Calculated properties

| Formula | Space group | System | Method | Remark | Result | experimental value |
|---|---|---|---|---|---|---|
| PtZrS₃Se | No. 156 | - | r²SCAN+rVV10 | - | calculated largest Eg near the Fermi energy 0.650 eV; calculated ε(lowest unoccupied) − ε(highest occupied) 0.650 eV | - |
| 2H-VSe2 | P63/mmc | - | HSE06+D3(BJ) | - | calculated largest Eg near the Fermi energy 0.414 eV; calculated ε(lowest unoccupied) − ε(highest occupied) 0.414 eV; maximum spin magnetic moment on a single atom 1.238 Bohr magnetons | - |
| MgB₂F₈ | No. 12 | - | HSE06+D3(BJ) | - | calculated largest Eg near the Fermi energy 10.79 eV; calculated ε(lowest unoccupied) − ε(highest occupied) 10.79 eV | - |
| NbOI3 | C2 | Mo substituting for Nb, 1 in 6 | DFT-PBEsol | - | calculated largest Eg near the Fermi energy 0.487 eV; calculated ε(lowest unoccupied) − ε(highest occupied) 0.487 eV | - |
| CuBiSe2 | Pnma | As substituting for Se (4-fold site), 1 in 16 | DFT-HSE06 | - | calculated largest Eg near the Fermi energy 0.555 eV; calculated ε(lowest unoccupied) − ε(highest occupied) 0.000 eV | - |
| SrBaGeO₄ | No. 11 | neutral O interstitial (Oᵢ), supercell of 28 atoms | r²SCAN+rVV10 | - | calculated largest Eg near the Fermi energy 4.104 eV; calculated ε(lowest unoccupied) − ε(highest occupied) 4.104 eV | - |
| SnPb₃Se₄ | No. 65 | Al atom occupying a Pb lattice site (Al_Pb) (site 1 of 2), 1-in-12 replacement | TM | - | calculated largest Eg near the Fermi energy 0.363 eV; calculated ε(lowest unoccupied) − ε(highest occupied) 0.000 eV | - |
| In₃SeF₇ | - | Br atom occupying a F lattice site (Br_F) (site 1 of 3) in a sheet, 1-in-21 replacement | TASK | - | calculated largest Eg near the Fermi energy 4.882 eV; calculated ε(lowest unoccupied) − ε(highest occupied) 4.882 eV | - |
| Bi3AsSe3 | P21/m | Cl substituting for Se (site 1 of 3), 1 in 12 | rSCAN | doubtful: the cells may differ in a second way, such as a distortion that only some of them made, so their differences needn't come from the stated change | calculated largest Eg near the Fermi energy 0.602 eV; calculated ε(lowest unoccupied) − ε(highest occupied) 0.000 eV | - |
| InN | No. 216 | P atom occupying a N lattice site (P_N), 1-in-16 replacement | N12-SX | - | calculated largest Eg near the Fermi energy 0.551 eV; calculated ε(lowest unoccupied) − ε(highest occupied) 0.551 eV | undoped InN (zincblende, F-43m): band gap 0.61 eV (direct) |
| ordered Ga₀.₅Al₀.₅P₀.₆₂₅As₀.₃₇₅ | No. 25 | neutral P on the Ga site (P_Ga) (site 2 of 4), supercell of 32 atoms | DFT-HSE06 | doubtful | calculated largest Eg near the Fermi energy 0.784 eV; total magnetic moment per cell 0.000 Bohr magnetons | - |
| Ag2ZnSiO4 | Pc | Re substituting for Zn, 1 in 4 | DFT-HSE06 | - | calculated largest Eg near the Fermi energy 1.450 eV | - |
| AlGa₆P₅As₂ | No. 1 | - | DFT-HSE06 | - | calculated largest Eg near the Fermi energy 2.108 eV; calculated ε(lowest unoccupied) − ε(highest occupied) 2.108 eV | - |
| AgSrTeF | No. 129 | Sb atom occupying a Te lattice site (Sb_Te), 1-in-8 replacement | DFT-r2SCAN | - | calculated largest Eg near the Fermi energy 1.506 eV; calculated ε(lowest unoccupied) − ε(highest occupied) 0.000 eV | - |
| ordered In₀.₅Ga₀.₅P₀.₇₅As₀.₂₅ | No. 1 | neutral Ga on the In site (Ga_In) (site 1 of 4), supercell of 32 atoms | DFT (LDA) | - | calculated largest Eg near the Fermi energy 0.229 eV; calculated ε(lowest unoccupied) − ε(highest occupied) 0.229 eV | - |
| Al₂Ga₄P₃As₃ | No. 115 | Sn atom occupying a Ga lattice site (Sn_Ga) (site 1 of 2), 1-in-16 replacement | DFT-HSE06 | - | calculated largest Eg near the Fermi energy 1.630 eV; calculated ε(lowest unoccupied) − ε(highest occupied) 0.000 eV | - |
| zinc-blende InP | - | Sb atom occupying an In lattice site (Sb_In), 1-in-16 replacement | DFT-HSE06 | doubtful | calculated largest Eg near the Fermi energy 0.650 eV | undoped InP (cubic (-43m), F-43m): band gap 1.35 eV |
| Sc2Br2Cl | C2/m | - | DD-RSH-CAM | - | calculated largest Eg near the Fermi energy 1.596 eV; calculated ε(lowest unoccupied) − ε(highest occupied) 1.596 eV | - |
| Bi₃Sb₃Se₂Te₇ | No. 8 | S atom occupying a Se lattice site (S_Se) (next to 1 Bi and 2 Sb), 1-in-6 replacement | GW (G₀W₀@r²SCAN) | - | calculated largest Eg near the Fermi energy 0.734 eV; calculated ε(lowest unoccupied) − ε(highest occupied) 0.734 eV | - |
| RuRbCl₆ | No. 166 | - | GW (G₀W₀@r²SCAN) | - | calculated largest Eg near the Fermi energy 2.640 eV; calculated ε(lowest unoccupied) − ε(highest occupied) 2.640 eV | - |
| Na2CaSnBr6 | R3 | Li substituting for Na (site 2 of 2), 1 in 6 | DFT-HSE06 | - | calculated largest Eg near the Fermi energy 4.176 eV; calculated ε(lowest unoccupied) − ε(highest occupied) 4.176 eV | - |
| NiPt₃Ti₄Ge₄ | No. 38 | - | DFT-HSE06 | - | calculated largest Eg near the Fermi energy 1.111 eV; calculated ε(lowest unoccupied) − ε(highest occupied) 1.111 eV | - |
| CuRb₄Si₂O₇ | No. 2 | - | DD-RSH-CAM | - | calculated largest Eg near the Fermi energy 6.827 eV; calculated ε(lowest unoccupied) − ε(highest occupied) 6.827 eV; maximum spin magnetic moment on a single atom 0.837 Bohr magnetons | - |
| ordered CdSe₀.₅Te₀.₅ | No. 25 | Bi atom occupying a Se lattice site (Bi_Se) (site 2 of 3), 1-in-6 replacement | DFT-HSE06 | - | calculated largest Eg near the Fermi energy 0.771 eV; calculated ε(lowest unoccupied) − ε(highest occupied) 0.000 eV | - |